Simulation summary

MACE-MPA-0 (machine-learned potential) run on Nb4NiPt (P2/m, No. 10) finished: mixing enthalpy with respect to Fmmm Nb2Pt and Fmmm Nb2Ni = -13.34 meV atom⁻¹
hybrid DFT (HSE06) run on MgCu2Zn4 (I4/mmm, No. 139), Mn_Mg, 1 out of 4 finished: near-Fermi-level density of states (DOS, window half-width ≈ 0.4 eV) = 0.243 states/eV per atom, spin polarisation near the Fermi level = -2.52 %, total spin magnetic moment of the cell = 3.768 μ_B, largest atomic spin magnetic moment = 4.298 μ_B
r2SCAN+SOC run on Fe4PdPtB4 (P4/m, No. 83) finished: net spin moment = 1.04 μ_B/atom
hybrid DFT (HSE06) run on BaSbO2Cl (Cmcm), (100) surface, 8.7 Å film finished: mean NN distance = 2.378 Å, film thickness t from the outermost nuclear positions = 8.375 Å, smallest interatomic separation = 1.965 Å